First-principles data

At the rev-vdW-DF2 level, the surface reaction Ru(PF₃)₂_ads → Ru(PF₃)_ads + PF₃_ads on RuAl(100), Al termination shows a Ru-P bond length in the transition state (breaking bond) of 3.68 angstrom, a magnitude of the TS imaginary frequency with the slab atoms held fixed of 42 cm-1, a q_ads(TS), net Bader charge of -2.09 e and a ΔZPE‡ (forward) of -0.04 eV. At the rev-vdW-DF2 level, the elementary step RuH₂(PF₃)₂* → RuH₂(PF₃)* + PF₃* on the Ru/Si-terminated (110) surface of RuSi in the CsCl structure type (remark: the barrier may be too low, as DFT didn't follow the whole path) shows a Ru-P bond length in the transition state (breaking bond) of 2.94 angstrom, a magnitude of the TS imaginary frequency with the slab atoms held fixed of 27 cm-1, a q_ads(TS), net Bader charge of -0.51 e and a ΔZPE‡ (forward) of 0.02 eV.